Calculated properties

Within RPBE//rev-vdW-DF2, the reaction NiCl2* + BH2* → NiCl* + BH2Cl* on Ni(111) (remark: this method puts whole depositions too far uphill) is found to have a surface reaction energy ΔE, each adsorbate in its own cell of 0.38 eV.
Within TASK, an O vacancy near the interface of SiO2 on Si0.75Ge0.25(110) strained to Si (0.3 Å into the amorphous SiO2 from interface 1) (remark: one site in one model; one charge is only metastable; includes a wider rearrangement of the stack; the same calculation in HSE06 missed its lab check) is found to have an ε(0/-1) − E_VBM, Si0.75Ge0.25 of 2.71 eV, an ε(0/-2) − E_VBM, Si0.75Ge0.25 of 1.78 eV and an ε(-1/-2) − E_VBM, Si0.75Ge0.25 of 0.84 eV.
An In atom (bonded to 6 O at 2.14 to 2.27 Å) in amorphous In-Ga-Zn-O (In:Ga:Zn = 3:2:1) (defect-free quenched configuration #7) was studied in LAK on r2SCAN geometries (remark: such values missed their lab check, which had only other elements; a learned potential made the glass), where its indium-115 quadrupolar coupling C_Q equals -59 MHz.
Niobium replacing boron in Al7BN8 (Cm, No. 8) (alloy with ordered site occupancies) was studied in DFT-HSE06, where its highest stable charge state equals 2 e.
Within rev-vdW-DF2//r2SCAN+rVV10, the reaction 1/2 F2(g) → F(surface) on Pd(111) slab, initially bare, with F surface coverage of 11.4 atoms per square nanometre (periodic surface cell, 0.79 nm² in area) (remark: r2SCAN+rVV10 missed its lab check; a rebuilt layer, which a real surface needn't reach; its electronic state is in doubt; r2SCAN+rVV10's magnetism here may be an artefact) is found to have an average reaction energy from zero to this coverage of -1.97 eV and an average reaction energy from 7.6 per nm² to this coverage of -1.79 eV.
Within r2SCAN molecular dynamics, the recoil ejection of Ti from the surface of TiN(100), N→O substituted (11.2 nm⁻²), from the bare surface (5.955 eV primary knock-on atom Ti, 0.88 Å deeper than the outermost atom, 5 Ti–O bonds to the slab, directed along the normal toward vacuum, 0.71 nm² cell, 0 K, one simulation) is found to have a potential energy gain after 10.56 fs of 0.72 eV, a potential energy gain after 22.78 fs of 1.52 eV, a potential energy gain after 36.54 fs of 2.61 eV, a potential energy gain after 49.93 fs of 3.38 eV, a potential energy gain after 69.58 fs of 3.93 eV and a potential energy gain after 92.04 fs of 4.59 eV.
The reaction GaCl3(g) → GaCl2* + Cl* (dissociative adsorption; GaCl2 goes to the As atom and Cl to the In atom) at two bonded surface atoms (bare In and bare As) on bare InAs(110) (slab model with a 1.57 nm² lateral cell) was studied in r2SCAN+rVV10 (remark: not checked against measurements), where its adsorption energy before reaction (negative if bound) equals -2.31 eV and its ΔE_rxn from the separated reactants to the product equals -1.77 eV.
A Ga atom (bonded to 4 O; 3.04 Å from the defect) at an O vacancy (charge 0; the missing O was bonded to 2 In and 2 Zn; nearest metals In at 1.5 Å, Zn at 1.8 Å, Zn at 2.2 Å, Ga at 3.0 Å and In at 3.1 Å) in amorphous In-Ga-Zn-O (In:Ga:Zn = 1:1:4) was studied in DFT-r2SCAN (remark: not checked against measurements; a learned potential made the glass; with the core hole its sign may differ), where its Ga 1s binding energy shift without final-state effects, relative to the Ga average in the defect-free film equals 0.52 eV and its change in the atom's initial-state Ga 1s binding energy on introducing the defect equals 0.57 eV.
Within harmonic transition-state theory on rev-vdW-DF2, the reaction Al(dmap)(CH3)* → Al(CH3)* + dmap* on Al/Cu-terminated θ-CuAl2(101) (dmap: 1-dimethylamino-2-propoxide) (remark: this method missed its lab check on barriers) is found to have a log10(kf/s⁻¹) at 200 °C of -0.8, a log10(kf/s⁻¹) at 300 °C of 1.7, a log10(kf/s⁻¹) at 400 °C of 3.5 and a log10 of the reverse rate constant in s⁻¹ at 300 °C, per site at unit coverages of 4.8.
Within DD-PBE0 on r2SCAN geometries, an extra Rh atom in amorphous La2O3 (charge +3, Fermi level at mid-gap, mean over cells' lowest sites) (remark: not checked against measurements; a learned potential made the glass; the glass settled further in some cells) is found to have a solution energy relative to a free rhodium atom of -2.38 eV.
Within DFT-HSE06, interstitial Fe in monoclinic HfO2 (P21/c) (in its lowest form at each charge) (remark: the supercell may bias an open shell's anisotropy; not checked against measurements) is found to have a slope of defect formation energy vs. (001) biaxial tensile strain, charge state +2, Fermi level at VBM of -115 meV/% and a strain derivative of the defect formation energy under uniaxial tension along [100], charge state +2, Fermi level at the VBM of 9 meV/%.
Within PBE0-D3(BJ)//ωB97X-D3(BJ), the gas-phase dissociative ionization e⁻ + CoFCl(tmeda) → CoF(tmeda)⁺ + Cl + 2 e⁻ (tmeda: tetramethylethylenediamine) (remark: not checked against measurements) is found to have a reaction threshold energy from thermochemistry at 0 K of 9.73 eV.